HSE predicts that a neutral Cu interstitial in TaVO5 in Pmc21 (28-atom cell, from the pure elements) (remark: doubtful: it includes the strain energy of another functional's geometry) has a formation energy of 0.89 eV. LDA gives a neutral vacancy on the Tl sublattice in Rb2KTlI4 in P2/m, monoclinic (32-atom cell, from the pure elements) (remark: doubtful: it includes the strain energy of another functional's geometry) a formation energy of 2.19 eV. HSE gives a neutral native Ge interstitial in Y2Pt4Ge3Si in P-4m2, tetragonal (30-atom cell, from the pure elements) (remark: doubtful: it includes the strain energy of another functional's geometry) a formation energy of 2.17 eV. OFR2 gives a neutral vacancy on the Nb sublattice in TaNbWMo in Cmm2, orthorhombic (36-atom cell, from the pure elements) (remark: doubtful: it includes the strain energy of another functional's geometry) a formation energy of 3.81 eV. r²SCAN gives a neutral vacancy on the O sublattice (site 1 of 4) in TeSO4 in Cc, monoclinic (24-atom cell, from the pure elements) a formation energy of 2.83 eV. r2SCAN+SOC gives a neutral In interstitial in In3Ga3AlSb7 in P1 (28-atom cell, from the pure elements) (remark: doubtful: it includes the strain energy of another functional's geometry) a formation energy of 1.94 eV. r²SCAN gives a neutral vacancy on the In sublattice in Nb4InGaC2 in P-6m2, hexagonal (32-atom cell, from the pure elements) a formation energy of 2.27 eV. PET-OMat-S (machine-learned potential) predicts that a neutral vacancy on the Ta sublattice (site 2 of 2) in Hf3Ta4C7 in C2/m, monoclinic (42-atom cell, from the pure elements) has a formation energy of 4.03 eV. LDA gives a neutral O interstitial in Hg5O4Cl2 in Ibam (44-atom cell, from the pure elements) (remark: doubtful: it includes the strain energy of another functional's geometry) a formation energy of 0.85 eV. PET-MAD-S 1.6 (machine-learned potential) predicts that a neutral Rh vacancy (site 2 of 2) in TaRu2RhAl2 in P4mm (48-atom cell, from the pure elements) has a formation energy of 2.74 eV. MACE-MPA-0 (machine-learned potential) gives a neutral vacancy on the Sc sublattice (site 3 of 3) in Sc3PTe in P-1, triclinic (30-atom cell, from the pure elements) a formation energy of 1.23 eV. r²SCAN predicts that a neutral vacancy on the O sublattice (4-fold site) in Sr2Sc2O5 in C2/m, monoclinic (36-atom cell, from the pure elements) has a formation energy of 6.62 eV. r²SCAN gives a neutral vacancy on the Ir sublattice (site 1 of 3) in La4Ir3Cu in Pmm2, orthorhombic (32-atom cell, from the pure elements) a formation energy of 1.00 eV. SCAN+rVV10 gives a neutral vacancy on the Br sublattice in phosphonium bromide (PH4Br) in P4/nmm, tetragonal (48-atom cell, from the pure elements) (remark: doubtful: it includes the strain energy of another functional's geometry) a formation energy of 4.15 eV. r2SCAN+SOC gives a neutral vacancy on the Zn sublattice in Zr2RuZn3 in R-3m, rhombohedral (24-atom cell, from the pure elements) a formation energy of 2.13 eV. GGA-PBEsol gives a neutral vacancy on the Zn sublattice (12-fold site) in CaZn2 in P6_3/mmc, hexagonal (36-atom cell, Zn-rich) a formation energy of 1.15 eV. GGA-PBEsol predicts that a neutral vacancy on the Zn sublattice (site 1 of 3) in Y2Au4Zn5 in Fmmm, orthorhombic (33-atom cell, from the pure elements) has a formation energy of 1.14 eV. MACE-MPA-0 (machine-learned potential) predicts that a neutral vacancy on the O sublattice (site 4 of 4) in Ba2SrTi3O9 in Cmm2, orthorhombic (30-atom cell, from the pure elements) has a formation energy of 5.03 eV. SOGGA gives neutral antisite Au on the Ag sublattice in Au3Ag3Al2 in P-62m, hexagonal (24-atom cell, from the pure elements) (remark: doubtful: it includes the strain energy of another functional's geometry) a formation energy of 0.00 eV. BEEF-vdW gives neutral antisite N on the Ag sublattice in Mn3AgN in P-4m2, tetragonal (30-atom cell, from the pure elements) (remark: doubtful: it includes the strain energy of another functional's geometry) a formation energy of 0.64 eV. r²SCAN predicts that a neutral Pt vacancy in PtPd9Zn2 in P4/mmm (48-atom cell, from the pure elements) has a formation energy of 1.21 eV. GGA-PBEsol gives a neutral V vacancy (site 1 of 4) in V6WGe in Amm2 (32-atom cell, from the pure elements) a formation energy of 2.73 eV. GGA-PBEsol gives neutral antisite La on the Ca sublattice in Ca2LaFeO6 in R-3, rhombohedral (40-atom cell, from the pure elements) (remark: not the ground state) a formation energy of -2.34 eV. GGA-PBEsol gives neutral antisite In on the Pd sublattice (site 4 of 5) in Pd14InSb in P4/mmm, tetragonal (32-atom cell, from the pure elements) a formation energy of -1.84 eV.